V2FeCo5N2 (Fmmm) by DFT-PBEsol => average volume per atom 10 Å^3/atom